DFT results

formula; system; theory; remark; result
aqueous equilibrium [Hf(H2O)8]⁴⁺ + F⁻ ⇌ [HfF(H2O)7]³⁺ + H2O; -; r2SCAN-D4/SMD//B3LYP-D4 with 12 explicit outer waters; "the same calculation in ωB97M-V/SMD missed its lab check; the method's mean absolute error on like measurements is 1.9 log units"; decadic logarithm of the complexation constant at 25 °C 9.3
conversion of aqueous [Cd(H2O)7]²⁺ to [Cd(NO3)(H2O)5]⁺ with uptake of one NO3⁻ and loss of 2 H2O; ligand, in any protonation state: nitrate; ωB97M-V/SMD//B3LYP-D4 with no outer waters; "this method missed its lab check; the method's mean absolute error on like measurements is 8.1 log units"; "decadic logarithm of the complexation constant at 25 °C 3.6; standard reaction free energy ΔG° at 25 °C -20.4 kJ mol⁻¹"
complexation equilibrium [VOF3(H2O)]⁻(aq) + F⁻(aq) ⇌ [VOF4]²⁻(aq) + H2O; -; r2SCAN-D4/SMD//B3LYP-D4 with no outer waters; "the same calculation in ωB97M-V/SMD missed its lab check; the method's mean absolute error on like measurements is 8.8 log units"; decadic logarithm of the complexation constant at 25 °C 12.3
the aqueous equilibrium [In(H2O)6]³⁺ + CH5N ⇌ [In(CH5N)(H2O)5]³⁺ + H2O; ligand, in any protonation state: methylamine; ωB97M-V/C-PCM//B3LYP-D4 with no outer waters; the same calculation in ωB97M-V/SMD missed its lab check; decadic logarithm of the complexation constant at 25 °C 9.1
complex formation step Ba(H2O)9²⁺ + F⁻ ⇄ BaF(H2O)7⁺ + 2 H2O in aqueous medium; -; ωB97M-V/C-PCM//B3LYP-D4 with no outer waters; the same calculation in ωB97M-V/SMD missed its lab check; decadic logarithm of the complexation constant at 25 °C 10.9
aqueous complexation reaction [Ti(H2O)6]3+ + NH3 = [Ti(NH3)(H2O)5]3+ + H2O; -; LC-ωPBE-D3(BJ)/SMD//B3LYP-D4 with no outer waters; "the same calculation in ωB97M-V/SMD missed its lab check; the method's mean absolute error on like measurements is 8.8 log units"; decadic logarithm of the complexation constant at 25 °C 5.3
aqueous equilibrium [Ce(H2O)9]⁴⁺ + H3SiO4⁻ ⇌ [Ce(H3SiO4)(H2O)7]³⁺ + 2 H2O; ligand, in any protonation state: silicate; LC-ωPBE-D3(BJ)/SMD//B3LYP-D4 with no outer waters; "the same calculation in ωB97M-V/SMD missed its lab check; the method's mean absolute error on like measurements is 8.8 log units"; decadic logarithm of the complexation constant at 25 °C 27.3
aqueous equilibrium [Ag(S2O3)(H2O)]⁻ + S2O3²⁻ ⇌ [Ag(S2O3)2]³⁻ + H2O; ligand, in any protonation state: thiosulfate; PBE0-D3(BJ)/SMD//B3LYP-D4 with 12 explicit outer waters; "the same calculation in ωB97M-V/SMD missed its lab check; the method's mean absolute error on like measurements is 2.2 log units"; decadic logarithm of the complexation constant at 25 °C 10.0
reaction of [Zn(H2O)6]²⁺ with CH2N5⁻ in water to give [Zn(CH2N5)(H2O)5]⁺ and H2O; ligand, in any protonation state: 5-aminotetrazolate; LC-ωPBE-D3(BJ)/SMD//B3LYP-D4 with no outer waters; "the same calculation in ωB97M-V/SMD missed its lab check; the method's mean absolute error on like measurements is 8.8 log units"; decadic logarithm of the complexation constant at 25 °C 5.8
complexation equilibrium [Zn(H2O)6]²⁺ + C4H4O4²⁻ ⇌ [Zn(C4H4O4)(H2O)5] + H2O in water; ligand, in any protonation state: succinate; ωB97M-V/SMD//B3LYP-D4 with no outer waters; "this method missed its lab check; the method's mean absolute error on like measurements is 8.1 log units"; "decadic logarithm of the complexation constant at 25 °C 10.8; standard reaction free energy ΔG° at 25 °C -61.6 kJ mol⁻¹"
formation of [TiF2(H2O)4]²⁺ from [TiF(H2O)5]³⁺ and F⁻ in aqueous solution with release of H2O; -; ωB97M-V/SMD//B3LYP-D4 with 12 explicit outer waters plus a DLPNO-CCSD(T) correction found without them; "the same calculation in ωB97M-V/SMD missed its lab check; the method's mean absolute error on like measurements is 2.3 log units"; decadic logarithm of the complexation constant at 25 °C 13.0
formation of [GaI(H2O)5]²⁺ from [Ga(H2O)6]³⁺ and I⁻ in aqueous solution with release of H2O; -; ωB97M-V/SMD//B3LYP-D4 with 12 explicit outer waters; "this method missed its lab check; the method's mean absolute error on like measurements is 1.8 log units"; "decadic logarithm of the complexation constant at 25 °C -6.4; standard reaction free energy ΔG° at 25 °C 36.5 kJ mol⁻¹"
complexation equilibrium [Mg(H2O)6]²⁺ + HPO4²⁻ ⇌ [Mg(HPO4)(H2O)5] + H2O in water; ligand, in any protonation state: phosphate; ωB97M-V/SMD//B3LYP-D4 with 12 explicit outer waters; "this method missed its lab check; the method's mean absolute error on like measurements is 1.8 log units"; "decadic logarithm of the complexation constant at 25 °C 3.9; standard reaction free energy ΔG° at 25 °C -22.0 kJ mol⁻¹"
conversion of aqueous [Ni(H2O)6]²⁺ to [Ni(C2H3O3)(H2O)4]⁺ with uptake of one C2H3O3⁻ and loss of 2 H2O; ligand, in any protonation state: glycolate; ωB97M-V/SMD//B3LYP-D4 with no outer waters; "this method missed its lab check; the method's mean absolute error on like measurements is 8.1 log units"; "decadic logarithm of the complexation constant at 25 °C 7.2; standard reaction free energy ΔG° at 25 °C -41.1 kJ mol⁻¹"
reaction of [Co(H2O)6]²⁺ with CHN4⁻ in water to give [Co(CHN4)(H2O)5]⁺ and H2O; ligand, in any protonation state: tetrazolate; r2SCAN-D4/SMD//B3LYP-D4 with 12 explicit outer waters; "the same calculation in ωB97M-V/SMD missed its lab check; the method's mean absolute error on like measurements is 1.9 log units"; decadic logarithm of the complexation constant at 25 °C 5.2
complexation equilibrium [SnF5(H2O)]⁻(aq) + F⁻(aq) ⇌ [SnF6]²⁻(aq) + H2O; -; LC-ωPBE-D3(BJ)/SMD//B3LYP-D4 with no outer waters; "the same calculation in ωB97M-V/SMD missed its lab check; the method's mean absolute error on like measurements is 8.8 log units"; decadic logarithm of the complexation constant at 25 °C 17.1
Al(C2H3O2)2(H2O)4+ + C2H3O2- = Al(C2H3O2)3(H2O)3 + H2O (aqueous); ligand, in any protonation state: acetate; ωB97M-V/SMD//B3LYP-D4 with no outer waters; "this method missed its lab check; the method's mean absolute error on like measurements is 8.1 log units"; "decadic logarithm of the complexation constant at 25 °C 9.6; standard reaction free energy ΔG° at 25 °C -54.7 kJ mol⁻¹"
conversion of aqueous [Ni(H2O)6]²⁺ to [Ni(C6H8N3O2)(H2O)3]⁺ with uptake of one C6H8N3O2⁻ and loss of 3 H2O; ligand, in any protonation state: L-histidinate; PBE0-D3(BJ)/SMD//B3LYP-D4 with no outer waters; "the same calculation in ωB97M-V/SMD missed its lab check; the method's mean absolute error on like measurements is 8.8 log units"; decadic logarithm of the complexation constant at 25 °C 22.9
binding of C7H4O3²⁻ to [Al(H2O)6]³⁺ in water to give [Al(C7H4O3)(H2O)4]⁺ and 2 H2O; ligand, in any protonation state: salicylate; ωB97M-V/SMD//B3LYP-D4 with no outer waters; "this method missed its lab check; the method's mean absolute error on like measurements is 8.1 log units"; "decadic logarithm of the complexation constant at 25 °C 34.7; standard reaction free energy ΔG° at 25 °C -197.9 kJ mol⁻¹"
conversion of aqueous [Ce(C2H4NO2)(H2O)7]²⁺ to [Ce(C2H4NO2)2(H2O)5]⁺ with uptake of one C2H4NO2⁻ and loss of 2 H2O; ligand, in any protonation state: glycinate; ωB97M-V/SMD//B3LYP-D4 with no outer waters; "this method missed its lab check; the method's mean absolute error on like measurements is 8.1 log units"; "decadic logarithm of the complexation constant at 25 °C 8.0; standard reaction free energy ΔG° at 25 °C -45.8 kJ mol⁻¹"
aqueous complexation reaction [AlF2(H2O)4]⁺ + F⁻ = [AlF3(H2O)3]⁰ + H2O; -; r2SCAN-D4/SMD//B3LYP-D4 with no outer waters; "the same calculation in ωB97M-V/SMD missed its lab check; the method's mean absolute error on like measurements is 8.8 log units"; decadic logarithm of the complexation constant at 25 °C 20.2
reaction of [Sn(H2O)5]²⁺ with C3H2O4²⁻ in water to give [Sn(C3H2O4)(H2O)2] and 3 H2O; ligand, in any protonation state: malonate; PBE0-D3(BJ)/SMD//B3LYP-D4 with no outer waters; "the same calculation in ωB97M-V/SMD missed its lab check; the method's mean absolute error on like measurements is 8.8 log units"; decadic logarithm of the complexation constant at 25 °C 20.3
NO3⁻ binding to [Ir(H2O)6]³⁺ in water (giving [Ir(NO3)(H2O)5]²⁺ + H2O); ligand, in any protonation state: nitrate; DLPNO-CCSD(T)/CBS//B3LYP-D4 plus ωB97M-V/SMD solvation with no outer waters; "the same calculation in ωB97M-V/SMD missed its lab check; the method's mean absolute error on like measurements is 9.5 log units"; decadic logarithm of the complexation constant at 25 °C 7.9
reaction of [Co(H2O)6]²⁺ with C3H10N2 in water to give [Co(C3H10N2)(H2O)4]²⁺ and 2 H2O; ligand, in any protonation state: 1,3-diaminopropane; LC-ωPBE-D3(BJ)/SMD//B3LYP-D4 with no outer waters; "the same calculation in ωB97M-V/SMD missed its lab check; the method's mean absolute error on like measurements is 8.8 log units"; decadic logarithm of the complexation constant at 25 °C 13.6